First-principles data

1. orthorhombic Cs2OsCl2F4 [Fmmm]: r2SCAN+rVV10 energy separation to the next valence band of the same spin 0.55 eV
2. tetragonal Sc2Mg3Ru [P4/mmm]: r2SCAN volume per atom 20.9 Å³/atom
3. Mn3FeS4 [P-43m]: r2SCAN Weiss constant θ -1600 K
4. monoclinic LiCrAs2O7 [C2]: r2SCAN+U effective electron mass at 16° to the ab-plane normal 1.4 m₀, m_e* at 16° from a 2.2 m₀, effective electron mass in the b direction 2.7 m₀
5. orthorhombic RhPt3Al [Cmcm]: r2SCAN electron occupation of the 4d subshell per rhodium atom 8.3, Rh 4d-band center vs. E_F (occupied states) -2.73 eV, electron occupation of the 5d subshell per platinum atom 8.9, Pt 5d-band center vs. E_F (occupied states) -3.72 eV, electron occupation of the 3p subshell per aluminum atom 2.1, Al 3p-band center vs. E_F (occupied states) -4.80 eV
6. rhombohedral Ba2Pt6CuSi [R-3m]: r2SCAN N(E_F) with SOC 0.41 per eV per atom
7. monoclinic Y4PtPSe2 [P2/m]: r2SCAN electron occupation of the 4d subshell per yttrium atom 2.0, Y 4d-band center vs. E_F (occupied states) -3.15 eV, electron occupation of the 5d subshell per platinum atom 9.0, Pt 5d-band center vs. E_F (occupied states) -3.69 eV, electron occupation of the 3p subshell per phosphorus atom 4.0, P 3p-band center vs. E_F (occupied states) -3.07 eV
8. triclinic Zn2RuCl8 [P-1]: HSE06 calculated VBM–CBM gap 1.84 eV
9. orthorhombic BaSrMnTe3 [Pnma]: r2SCAN+rVV10 volume per atom 34.7 Å³/atom
10. cubic Pd2CuBi [Fm-3m]: r2SCAN Bader volume averaged over Pd sites 17.5 Å^3, Bader volume averaged over Cu sites 13.0 Å^3, Bader volume averaged over Bi sites 19.5 Å^3
11. tetragonal Sr2ZnIn [P4/mmm]: r2SCAN Re(ε) at 633 nm -6.8, ε″(633 nm) 14
12. K2YPuS4 [P2/m]: r2SCAN+rVV10 shifted to the HSE06 gap calculated absorption onset relative to the band gap 0.26 eV, photon energy at which the direct absorption coefficient reaches 10 μm⁻¹ 3.56 eV, coefficient of direct absorption for 589 nm light 0.13 per μm, theoretical maximum power conversion efficiency of a 0.5 μm thick solar cell from direct absorption 14.6 %
13. orthorhombic CsCr3O8 [Pnma]: r2SCAN+U Bader volume averaged over Cs sites 35.5 Å^3, Bader volume averaged over Cr sites 7.3 Å^3, Bader volume averaged over O sites 16.0 Å^3
14. orthorhombic Na2AgMnF8 [Cmmm]: HSE06 calculated min. direct gap 3.04 eV
15. rhombohedral Hf2V3Ru [R-3m]: r2SCAN bare conduction-electron plasma energy E_p 3.31 eV, minimum unscreened plasma energy over polarizations 3.12 eV, first (lowest) plasmon energy 9.31 eV, plasmonic FOM (−Re ε/Im ε) at 633 nm 0.27, solar-weighted absorptance of an optically thick sample 36 %, daylight transmission at 10 nm thickness 14 %
16. Tl3Pu2ZrS6 [C2/m]: r2SCAN+rVV10 ΔH_f -1.45 eV atom⁻¹